First-principles data

When SiC (P63mc) is measured, the band gap is 3.26 eV (4H, 300 K). Calculations on 4H-carborundum with DFT (PBEsol) yield a calculated energy band gap of 2.1 eV.
With GW (G0W0@PBE), we obtain for Al2PAs in R3m a calculated energy band gap of 2.0 eV.